Computed values

ordered HgSn0.5Ge0.5As2 in #82 by SCAN+rVV10 -> calculated band-gap energy 0.00 eV
AgYAl in P63/mmc by LAK -> calculated band-gap energy 0.00 eV
TiNbP2 in #164 by DFT-r2SCAN -> calculated band-gap energy 0.00 eV
Hf2TiCoV4Ge4 in Amm2, at 5 GPa by SG4 -> calculated band-gap energy 0.00 eV
ZnSbS in Pmn21 by DFT-HSE06 -> calculated band-gap energy 0.00 eV
TaWSe2Te2 in #156 by MS-PBEl -> calculated band-gap energy 0.00 eV
Cu2ZnSnSe2Te2 in #42 by DFT-HSE06 (remark: doubtful) -> calculated band-gap energy 0.40 eV
fluorite CaF2, started as fluorite by PBEsol+D3 -> calculated band-gap energy 7.37 eV [measured: band gap 12.1 eV (bulk)]
Y2SiC2N6 in #12 by PBE0 -> calculated band-gap energy 4.34 eV
ordered Sc0.5In0.5N in #51 by DFT-r2SCAN -> calculated band-gap energy 1.38 eV
BaMg2S3 in #71 by DFT-r2SCAN -> calculated band-gap energy 2.37 eV
Ag2MnSiS3Se in #8 by DSH -> calculated band-gap energy 2.39 eV